Formula & Symmetry & Theory & Remark & Top optical phonon [cm-1] \\
\hline
tetragonal MnCo$_{2}$Pt$_{9}$ & P4/mmm & GGA-PBEsol & without LO-TO splitting & 216 \\
tetragonal RuIr$_{6}$Ni & P4/mmm & GGA-PBEsol & without LO-TO splitting & 233 \\